Calculated properties

| Formula | Symmetry | Case | Theory | Result |
|---|---|---|---|---|
| Cd2InSbS2 | Imm2 | (100) surface | r²SCAN | surface energy γ 0.41 J/m² |
| Hf2Pt4InSn | P-3m1 | - | r²SCAN | volume per atom 18.5 Å^3/atom |